Tl6IO12 (R-3) | r²SCAN | K_0: 126 GPa
chromium vanadate (C2/m) | r²SCAN+U | Λ_50 (r2SCAN+U phonon BTE, 300 K): 22.2 nm | 4-phonon to total scattering rate ratio τ_4ph⁻¹/τ_tot⁻¹ for heat-carrying modes (phonon BTE, r2SCAN+U, 300 K): 10.3 %
InSiS3 (P-31m) | r²SCAN+rVV10 (remark: without LO-TO splitting) | top zone-centre optical mode: 589 cm^-1
Mg2Zr3O8 (P63mc), (0001) surface | r²SCAN (remark: may be polar) | γ_surf: 1.00 J/m^2
antifluorite Mg2Ge (Fm-3m) | r²SCAN | largest principal value of the r2SCAN BTE lattice thermal conductivity tensor at 300 K: 10.15 W/m-K | r2SCAN lattice thermal conductivity for 50 nm grains normalized to the bulk value at 300 K: 63.2 %
CuGe2As3 (Cc) | r²SCAN+rVV10 | K_0: 75 GPa
WO3 (P21/c), gap: own, wavelength: 589, thickness: 500 | r²SCAN with independent particles and r²SCANh's gap, at long wavelengths | zero-frequency IPA refractive index n(0): 2.28 | zero-frequency birefringence at the independent-particle level: 0.146 [observed: WO3 (phase not stated): refractive index = 2.29 (film, at 550 nm, depends on deposition conditions)]
Ti2Si (titanium silicide) (I4/mcm) | r²SCAN | ρ_ph(300 K) along the best-conducting direction (r2SCAN, SOC-corrected where applicable): 17.10 uOhm cm
BaGeTeO6 (P-6c2) | HSE | theoretical band gap E_g: 4.99 eV
K2MnV4O12 (potassium manganese vanadium oxide) (P2_1/c) | r²SCAN+U | ΔE_f: -2.40 eV/atom
CdAlSbS (R3m) | r²SCAN+rVV10 | crystallographic density D_x: 4.51 g/cm3 | E_hull (compound itself excluded from the hull): 36 meV atom⁻¹ | cohesive energy: 3.29 eV/atom
ZrHf3BN3 (R3m), spin-orbit: if heavy | Ziman's formula (on r²SCAN's electron-phonon coupling, with PBEsol's spin-orbit correction) | temperature coefficient of the phonon-limited resistivity at 300 K (r2SCAN, with any spin-orbit correction): 0.413 % per K
tetragonal silver gallium sulfide | the Wannier-Mott model (on r²SCAN's masses and permittivity) (remark: by the Wannier-Mott model) | theoretical E_b of the optical-gap exciton: 0.05 eV
RbCu3Se2 (P-3m1), temperature: 600, bands: hse06, doping: 19 | Boltzmann transport with scattering in proportion to the density of states (r²SCAN's bands fitted to HSE06's, with spin-orbit coupling) | Seebeck coefficient at 600 K and an electron concentration of 10¹⁹ cm⁻³ (scattering rate proportional to the DOS): -282 μV/K | thermoelectric power for 10¹⁹ holes/cm³ at 600 K in the DOS scattering model: 321 μV/K
Mn-Rh-Zn compound MnRh4Zn3 (Pmmm) | r²SCAN, with independent particles | optical constant k of the film at 365 nm: 2.79 | film refractive index at 365 nm: 2.20
ordered Hg0.25Cd0.75Se (P-43m) | AMSET without the carriers' screening of phonons (r²SCAN's bands fitted to HSE06's, with spin-orbit coupling) | AMSET-calculated electron mobility μ_e at 600 K: 191 cm² V⁻¹ s⁻¹ | maximum n-type power factor at 600 K (AMSET): 3.2 μW/(cm K²) | Seebeck coefficient calculated with AMSET at 600 K and an electron concentration of 10¹⁹ cm⁻³: -117 μV/K | ZT at optimal n-type doping (T = 600 K, assumed κ_L): 0.16 | AMSET-calculated n-type mobility at 600 K along the axis with the second-highest mobility: 191 cm² V⁻¹ s⁻¹ | electron POP scattering rate at 600 K (undoped crystal): 87.3 per ps
CaMn2F10 (calcium manganese fluoride) (C2) | HSE | cell volume per atom: 14.9 Å^3/atom
(001) gamma-Ni3Mo surface, without spin polarization | r²SCAN | γ_surf: 2.39 J/m^2
ZnNiSi2O6 (C2/c) | r²SCAN+U, with HSE06's ε∞ | ω_max(Γ) with LO–TO splitting: 1129 cm^-1
SbSiTe3 (R-3), temperature: 300, bands: hse06, carriers: holes, doping: 19 | AMSET without the carriers' screening of phonons (r²SCAN's bands fitted to HSE06's, with spin-orbit coupling) | S (AMSET, p = 10¹⁹ cm⁻³, T = 300 K): 267 μV/K | maximum p-type power factor at 300 K from AMSET: 9.6 μW/(cm K²) | peak thermoelectric power factor (PF) for holes along the most favorable axis calculated with AMSET at 300 K: 10.6 μW/(cm K²) | AMSET p-type PF_best/PF_worst at 300 K and the optimal doping for the best axis: 1.3 | dimensionless figure of merit at 300 K, optimized over hole concentration, for an assumed phonon thermal conductivity: 0.21
Li4NiP2O8 (P2_1/c) | Boltzmann equation in r²SCAN+U | proportion of κ_lat due to intermode phonon tunnelling at 300 K (Boltzmann transport, r²SCAN+U): 40.00 % | mean phonon Γ/ω (r2SCAN+U, 300 K): 3.9 %
CdZn2Te3 (cadmium zinc telluride) (Cc) | r²SCAN | hydrostatic piezoelectric coefficient d_h: 0.117 pC/N | maximum shear piezoelectric coefficient: 1.4 pC/N | maximum thickness-shear electromechanical coupling coefficient k²: 0.1 %
Ra3CdO4 (radium cadmium oxide) (R-3c) | r²SCAN | theoretical band gap E_g: 1.43 eV
Ca4HfZrO8 (calcium hafnium zirconium oxide) (Pbam), temperature: 300 | r²SCAN | κ_ph ∥ c (300 K, BTE, r2SCAN): 10.15 W/m-K